Computed values

Formula, Symmetry, System, Method, Remark, Result
RuAl (ruthenium monoaluminide), "Pm-3m, no. 221", "antimony diffusion by exchange with a vacancy, starting from Sb_Ru + V_Ru, lowest-energy pair with Sb moved to the Al site", RPBE on r²SCAN geometries, not checked against measurements; an upper bound; activation energies built on it missed their lab check, migration barrier in all three dimensions 2.63 eV; energy of the highest solute–vacancy exchange transition state above the lowest-energy solute–vacancy pair 1.74 eV
"fluorinated monoclinic HfO2(-111), with 18.3 F per nm²", -, "one impact of a neutral 25 eV Ar atom, incident along the normal, on a line that passes 1.88 Å from F 1.8 Å above the top and 1.18 Å from F 1.2 Å above the top, slab at 0 K", r²SCAN+rVV10 on r²SCAN geometries, "not checked against measurements; a longer run might end differently; one trajectory, not a mean; too near zero to tell its sign", "post-impact energy of the relaxed slab and all species leaving it, kinetic energy excluded, with respect to the original slab and the isolated projectile 0.09 eV"
ScAl, "Pm-3m, no. 221", "aluminum vacancy diffusion, self-diffusion, X-rich limits taken at the pure elements or where vacancies form spontaneously, without other compounds of the system", optB86b-vdW on r²SCAN geometries, "the same calculation in r2SCAN missed its lab check; the whole cell distorts, so it may depend on the cell's size; an upper bound; diffusion in real samples may be far faster", Sc-rich activation energy for diffusion via equilibrium vacancies 2.96 eV; Al-rich activation energy for diffusion via equilibrium vacancies 3.91 eV
Al vacancy near the SiO2/polar-Al0.25Ga0.75N interfaces, -, "5.9 Å into the Al0.25Ga0.75N from interface 1, the metal face, (0001), of Al0.25Ga0.75N against SiO2, at a site bonded to 4 N, Fermi level at the VBM of Al0.25Ga0.75N, against fcc Al", HISS, one site in one model; the defect moves or rebonds away from this site; not converged with the cell's size; an unsure charge correction; a hybrid's energy for a metal is a doubtful reference; not checked against measurements, formation energy of the +3 charge state 5.94 eV
Si dangling bond (backed by two Si and one Ge) with B in place of the Si near the interface of HfO2/SiO2 on Si0.75Ge0.25(001) strained to Si, -, "0.5 Å from interface 1 into the Si0.75Ge0.25, whose upper (001) face abuts SiO2", HSE06 hybrid DFT, one site in one model, "net spin moment of the cell at charge -1 1 Bohr magnetons; d(B–Si), shortest bond of the B atom, q = -1 2.013 Å; IAO charge on the boron atom (q = -1) -0.67 e; highest Hirshfeld atomic spin density, on B, q = -1 0.43 Bohr magnetons"
"o-Hf0.5Zr0.5O2 (Pca2₁, polar)", -, "(101) film, +2% biaxial strain, Hf16Zr16O64 SQS cell, homogeneous polarization switching with polar and spacer layers interchanged", r2SCAN meta-GGA, not checked against measurements; another path to the same state is lower, ferroelectric switching energy barrier 56.5 meV per formula unit
solid Ga(iPr-guan)2Cl, -, "molecular crystal, space group P21/c, 4 formula units per primitive cell, hypothetical packing copied from the Al analogue", rev-vdW-DF2, this method missed its lab check on differences between like compounds; this functional's sublimation energies depend on the pseudopotentials, E_sub (no ZPE or thermal corrections) 142.7 kJ/mol; estimated sublimation enthalpy ΔH_sub at 298 K (static ΔE_sub − 2RT) 137.7 kJ/mol; cohesive energy of the crystal relative to unrelaxed molecules 153.5 kJ/mol; monomer relaxation energy E(optimized) − E(crystal geometry) -10.8 kJ/mol
α-aluminum(III) oxide, -, "hafnium–oxygen defect pair (Hf_Al–O_i), charge -1, atom: O with 2 Al at 1.79 to 1.83 Å, 1 Hf at 1.99 Å and 2 O at 2.16 to 2.21 Å, 2.0 Å from the defect", PBEsol ΔSCF on r²SCAN geometries, such values missed their lab check, binding-energy shift of the O 1s photoemission peak from its position in the defect-free material -1.87 eV
m-zirconium(IV) oxide, -, "lanthanum–nitrogen defect pair (LaZr–NO), charge +1, spin 1/2, on the O site with 3 Zr at a mean 2.09 Å, about C1 symmetry, nucleus: Zr with 6 O at 2.06 to 2.29 Å and 1 N at 2.31 Å, 2.31 Å from the atom with the most spin", DD-PBE0 on HSE06 geometries, the isotropic part lacks core polarization, ⁹¹Zr anisotropic hyperfine coupling constant b (A∥ = a + 2b) 0.62 MHz
amorphous In-Zn oxide (In:Zn = 5:1), -, "O atom (bonded to 4 In at 2.07 to 2.24 Å), defect-free, quenched sample 7", LAK on r²SCAN geometries, "such values missed their lab check; a learned potential made the glass; the sign means little, as η is near 1", ¹⁷O quadrupolar coupling constant C_Q 2.10 MHz
near-interfacial V_O center in the SiO2 (amorphous)/β-Ga2O3(-201) stack, -, "β-Ga2O3, d = 1.0 Å from interface 1", r2SCAN meta-GGA, one site in one model; a metastable level in HSE06; a nearby site is lower; a lower state of another sort isn't counted; the same calculation in HSE06 missed its lab check, ε(+2/+1) above the β-Ga2O3 valence band maximum 1.68 eV
amorphous In-Ga oxide (In:Ga = 1:1), -, "O atom (bonded to 1 In and 2 Ga; 3.35 Å from the defect) at interstitial H (charge +1; as a hydroxyl; nearest metals Ga at 2.3 Å, Ga at 2.4 Å, Ga at 2.7 Å, Ga at 2.8 Å and In at 2.9 Å)", r2SCAN meta-GGA, "not checked against measurements; a learned potential made the glass; without the cell's charged background, about 0.2 eV higher per unit of positive charge; with the core hole its sign may differ", initial-state O 1s core-level binding energy shift relative to the O average in the defect-free film 0.60 eV; initial-state chemical shift of the O 1s XPS binding energy from the same atom's defect-free value 0.25 eV
CdTe (cadmium(II) telluride), -, substitutional nitrogen impurity at the tellurium site (NTe), r²SCAN+rVV10, -, Bader charge on N for defect charge state q = -1 -1.32 e
non-crystalline Ga-Zn oxide of metal composition Ga:Zn = 5:1, -, "O atom (bonded to 3 Ga; 3.17 Å from the defect) (the higher in shift of 2 such) at an O vacancy (charge +2; the missing O was bonded to 3 Ga; nearest metals Ga at 1.9 Å, Ga at 2.8 Å, Ga at 2.9 Å, Ga at 3.1 Å and Ga at 3.6 Å)", r2SCAN meta-GGA, "not checked against measurements; a learned potential made the glass; includes a lasting rearrangement of the glass; without the cell's charged background, about 0.2 eV higher per unit of positive charge; with the core hole its sign may differ", initial-state O 1s core-level binding energy shift relative to the O average in the defect-free film 0.27 eV; initial-state chemical shift of the O 1s XPS binding energy from the same atom's defect-free value -0.06 eV
surface reaction H2O(ads) + F(ads) → HF(ads) + OH(ads) on Rh(111) bearing 11.9 preadsorbed F per nm², -, surface cell area 1.01 nm², optB88-vdW//rev-vdW-DF2, not checked against measurements; an adsorbed state may be short-lived, reaction energy with each species adsorbed separately -0.34 eV
bare Mo(110), -, "surface Mo atom (bonded to 10 Mo, and to Cl and Al of the adsorbate; 0.1 Å above the adsorbate-free surface's top heavy atom; one of 2 alike) beside reacted AlMeCl2 (split into CH3Al (on Mo) and 2 × Cl (on Mo)), coverage 0.89 per nm²", PBEsol ΔSCF on r²SCAN+rVV10 geometries, "its lab check passed, but had no case like this; other products may be lower", "Mo 3d5/2 binding energy (referenced to the Fermi level, calibrated to one measured line) 227.68 eV; binding energy offset of the molybdenum 3d5/2 photoemission peak from the substrate's own peak -0.22 eV"